Calculated properties

Compound	Space group	System	Theory	Remark	Result
monoclinic Pt<sub>4</sub>S<sub>2</sub>Se<sub>3</sub>Te<sub>3</sub>	#6	I incorporated on the Te sublattice (site 2 of 3), 16.7% I	r²SCAN+D3(BJ)	-	density of electronic states g(E) within roughly 0.4 eV on either side of the Fermi level 0.305 states/eV per atom
SnGeTe<sub>3</sub>	-	In incorporated on the Ge sublattice in a sheet, 1 in 6	r²SCAN+SOC	doubtful: the average over energy may be far from the value at the Fermi level itself, and can even change the other way	density of electronic states g(E) within roughly 0.4 eV on either side of the Fermi level 0.379 states/eV per atom
cubic perovskite BaMoO<sub>3</sub>	-	Mn incorporated on the Mo sublattice, 1 in 8	EV93	-	density of electronic states g(E) within roughly 0.4 eV on either side of the Fermi level 0.374 states/eV per atom; net spin magnetisation per cell 6.709 μ_B; largest single-site spin moment (m<sub>max</sub>) 4.251 μ_B
orthorhombic In<sub>8</sub>P<sub>7</sub>As	#47	-	DFT (PBEsol)	-	density of electronic states g(E) within roughly 0.4 eV on either side of the Fermi level 0.476 states/eV per atom
tetragonal MoNi<sub>14</sub>Ge	#123	Cu incorporated on the Ni sublattice (site 4 of 5), 1 in 28	DFT (r2SCAN)	-	density of electronic states g(E) within roughly 0.4 eV on either side of the Fermi level 0.953 states/eV per atom; net spin magnetisation per cell 11.44 μ_B; largest single-site spin moment (m<sub>max</sub>) 0.920 μ_B
tetragonal TiIrCuAl<sub>6</sub>	#99	neutral Ti-on-Ir antisite, 36-atom cell	DFT (LDA)	-	density of electronic states g(E) within roughly 0.4 eV on either side of the Fermi level 0.473 states/eV per atom
triclinic Pt<sub>4</sub>Cu<sub>2</sub>Al<sub>9</sub>	#2	Mn incorporated on the Cu sublattice, 1 in 4	hybrid DFT (HSE06)	-	density of electronic states g(E) within roughly 0.4 eV on either side of the Fermi level 0.192 states/eV per atom
hexagonal manganese(II) selenide	#194	-	DFT (PBEsol)	not the ground state	density of electronic states g(E) within roughly 0.4 eV on either side of the Fermi level 0.800 states/eV per atom; near-E<sub>F</sub> spin polarization -13.78 %; largest single-site spin moment (m<sub>max</sub>) 3.544 μ_B
ZrTiTe4	P2/m	Y substituting for Zr, 1 in 4	OFR2	-	density of electronic states g(E) within roughly 0.4 eV on either side of the Fermi level 0.327 states/eV per atom
hexagonal Au<sub>9</sub>Ga<sub>2</sub>Bi	#191	Cd incorporated on the Ga sublattice, 1 in 6	DFT (PBEsol)	doubtful: it relaxed to a cell whose proportions differ from the given one's by over 8%	density of electronic states g(E) within roughly 0.4 eV on either side of the Fermi level 0.305 states/eV per atom
La2Zn6Ge3	P-62m	-	HSEsol	-	density of electronic states g(E) within roughly 0.4 eV on either side of the Fermi level 0.118 states/eV per atom
tetragonal Zr<sub>2</sub>NbCN<sub>2</sub>	#139	neutral Nb monovacancy, 30-atom cell	DFT (PBEsol)	-	density of electronic states g(E) within roughly 0.4 eV on either side of the Fermi level 0.236 states/eV per atom
trigonal molybdenum mononitride	#159	Mg incorporated on the Mo sublattice (site 1 of 2), 1 in 24	hybrid DFT (HSE06)	doubtful: the cells may differ in a second way, such as a distortion that only some of them made, so their differences needn't come from the stated change	density of electronic states g(E) within roughly 0.4 eV on either side of the Fermi level 0.268 states/eV per atom
orthorhombic MgZr<sub>3</sub>N	#63	Mo incorporated on the Zr sublattice (15-fold site), 1 in 18	DFT (PBEsol)	-	density of electronic states g(E) within roughly 0.4 eV on either side of the Fermi level 0.658 states/eV per atom
trigonal PtSeTe	#164	-	r²SCAN+SOC	-	density of electronic states g(E) within roughly 0.4 eV on either side of the Fermi level 0.336 states/eV per atom
Hf4NbC5	I4/m	-	vdW-DF3-opt1	-	density of electronic states g(E) within roughly 0.4 eV on either side of the Fermi level 0.218 states/eV per atom